Simulation summary

compound  space group  system  expt.  theory  remark  result
HgMg2SSe2  No. 156  -  -  r2SCAN  -  softest optical mode frequency at q = 0 (negative if unstable) 28.41 cm^-1
AgCr2BiF8  No. 97  -  -  PBEsol  -  softest optical mode frequency at q = 0 (negative if unstable) 63.79 cm^-1
CaLuSe2  No. 166  -  -  PBEsol  -  softest optical mode frequency at q = 0 (negative if unstable) 130.2 cm^-1; basal-plane ρ_e-ph at 300 K 20.36 μΩ·cm; phonon-limited resistivity along the c axis at 300 K 28.00 μΩ·cm; e-ph coupling constant 0.338; mean free path of electrons at 300 K 7.889 nm
ZrVRu2  P4/mmm  -  -  r2SCAN  -  softest optical mode frequency at q = 0 (negative if unstable) 106.2 cm^-1
B2Al4AsSb5  No. 156  +2.25% shear strain between [0001] and [1-100]  -  PET-OMAD-S (machine-learned potential)  -  softest optical mode frequency at q = 0 (negative if unstable) 29.58 cm^-1
AlTlBi2  I-42d  -  -  PET-MAD-S 1.6 (machine-learned potential)  -  softest optical mode frequency at q = 0 (negative if unstable) 24.08 cm^-1
Zr2RhZn  Fm-3m  -  -  HSE06  -  softest optical mode frequency at q = 0 (negative if unstable) 64.53 cm^-1
AsP  No. 164  -  -  HSE06+D3(BJ)  -  softest optical mode frequency at q = 0 (negative if unstable) 52.75 cm^-1
HfTaPt10  C2/m  -3% biaxial strain in the (001) plane, other dimensions held  -  CHGNet 0.3.0 (machine-learned potential)  -  softest optical mode frequency at q = 0 (negative if unstable) 53.34 cm^-1
Ta4Nb3  No. 191  -1.2% biaxial strain in the (0001) plane  -  MACE-MPA-0 (machine-learned potential)  -  softest optical mode frequency at q = 0 (negative if unstable) 63.30 cm^-1
MgGaAl  No. 107  -  -  PBEsol  -  softest optical mode frequency at q = 0 (negative if unstable) 122.8 cm^-1; basal-plane ρ_e-ph at 300 K 8.399 μΩ·cm; phonon-limited resistivity along the c axis at 300 K 11.53 μΩ·cm; e-ph coupling constant 0.789; mean free path of electrons at 300 K 7.886 nm
Hg3ZnSeTe3  R3m  -  -  PBEsol  -  softest optical mode frequency at q = 0 (negative if unstable) 18.76 cm^-1
D019 Ni3In  -  +4.5% biaxial strain in the (11-20) plane, other dimensions held  -  PET-OMat-S (machine-learned potential)  -  softest optical mode frequency at q = 0 (negative if unstable) 70.31 cm^-1
Zr2ZnIn  Pmmm  -  -  PBEsol  -  softest optical mode frequency at q = 0 (negative if unstable) 116.0 cm^-1; e-ph coupling constant 0.368; mean free path of electrons at 300 K 6.018 nm
Mg6ZnGa  No. 139  -  -  SevenNet-0 (machine-learned potential)  -  softest optical mode frequency at q = 0 (negative if unstable) 49.98 cm^-1
TiSnPtS6  No. 146  +2.4% biaxial strain in the (0001) plane  -  vdW-DF-C09  doubtful: the cells may differ in a second way, such as a distortion that only some of them made, so their differences needn't come from the stated change  softest optical mode frequency at q = 0 (negative if unstable) 60.22 cm^-1
CaPdNiP2  No. 119  +3.6% uniaxial strain along [001], other dimensions held  -  r2SCAN  -  softest optical mode frequency at q = 0 (negative if unstable) 75.15 cm^-1
Zn2Ga2Sn2Sb5As  No. 5  -  -  PBEsol  -  softest optical mode frequency at q = 0 (negative if unstable) 38.92 cm^-1
KNaTl2I4  No. 10  +3% uniaxial strain along [100]  -  r2SCAN  -  softest optical mode frequency at q = 0 (negative if unstable) 22.28 cm^-1; mean electronic dielectric constant ε_∞ 3.849; directionally averaged long-wavelength refractive index 1.962
YZn3Al4  No. 123  -  -  PBEsol  -  softest optical mode frequency at q = 0 (negative if unstable) 78.75 cm^-1; basal-plane ρ_e-ph at 300 K 8.940 μΩ·cm; phonon-limited resistivity along the c axis at 300 K 30.65 μΩ·cm; e-ph coupling constant 0.239; mean free path of electrons at 300 K 18.67 nm
Ga3AlAsSb3  No. 8  on the lattice of Ga3AlPSb3  -  PBEsol  -  softest optical mode frequency at q = 0 (negative if unstable) 42.29 cm^-1
L12-ordered Fe3Pt  -  -1.2% biaxial strain in the (110) plane  -  r2SCAN  -  softest optical mode frequency at q = 0 (negative if unstable) 115.6 cm^-1
rutile-type zirconium oxide  -  +1% biaxial strain in the (001) plane  unstrained ZrO2 (fluorite, Fm-3m): thermal conductivity 2.1 W/(m K); unstrained ZrO2 (phase not stated): thermal conductivity 2 W/(m K) (typical value), thermal conductivity 2 W/(m K) (273 to 1473 K)  r2SCAN  -  softest optical mode frequency at q = 0 (negative if unstable) 125.0 cm^-1; κ_l,avg (300 K) 16.94 W m⁻¹ K⁻¹; phonon thermal conductivity perpendicular to the c-axis at 300 K 14.56 W m⁻¹ K⁻¹; κ_L along the c axis at 300 K 21.70 W m⁻¹ K⁻¹; directionally averaged lattice thermal conductivity at 300 K without isotope scattering 17.19 W m⁻¹ K⁻¹
SiO2 (silicon dioxide)  No. 20  +3% uniaxial strain along [001]  unstrained SiO2 (amorphous, vitreous silica): refractive index 1.45; unstrained SiO2 (α-quartz, P3121): electronic permittivity 2.4  r²SCAN+D3(BJ)  -  softest optical mode frequency at q = 0 (negative if unstable) 45.76 cm^-1; mean electronic dielectric constant ε_∞ 2.158; directionally averaged long-wavelength refractive index 1.469
Ba2ScSbO6  No. 225  +2.25% biaxial strain in the (001) plane  -  PBEsol  -  softest optical mode frequency at q = 0 (negative if unstable) 84.54 cm^-1; mean electronic dielectric constant ε_∞ 4.631; directionally averaged long-wavelength refractive index 2.152; Δn (n_e − n_o) 0.009
ScZrN  P-6m2  +1.5% biaxial strain in the (11-20) plane  -  PBEsol  -  softest optical mode frequency at q = 0 (negative if unstable) 41.18 cm^-1
Ca6Si2O  No. 225  -  -  r2SCAN  -  softest optical mode frequency at q = 0 (negative if unstable) -69.12 cm^-1
PoGa2S4  No. 87  -  -  r2SCAN  -  softest optical mode frequency at q = 0 (negative if unstable) 94.30 cm^-1; mean electronic dielectric constant ε_∞ 6.594; directionally averaged long-wavelength refractive index 2.568; Δn (n_e − n_o) -0.357
Ta2WV  No. 123  -  -  PBEsol  -  softest optical mode frequency at q = 0 (negative if unstable) 103.9 cm^-1; basal-plane ρ_e-ph at 300 K 11.98 μΩ·cm; phonon-limited resistivity along the c axis at 300 K 11.91 μΩ·cm; e-ph coupling constant 0.689; mean free path of electrons at 300 K 4.747 nm
Zr2CO  No. 51  -  -  PBEsol  -  softest optical mode frequency at q = 0 (negative if unstable) 170.0 cm^-1; e-ph coupling constant 0.358; mean free path of electrons at 300 K 7.958 nm
InAu2AsS4  No. 1  -  -  r2SCAN  -  softest optical mode frequency at q = 0 (negative if unstable) 30.15 cm^-1; directionally averaged long-wavelength refractive index 2.569
K2TeO4 (dipotassium tellurate)  No. 139  -  -  MACE-MPA-0 (machine-learned potential)  -  softest optical mode frequency at q = 0 (negative if unstable) 116.5 cm^-1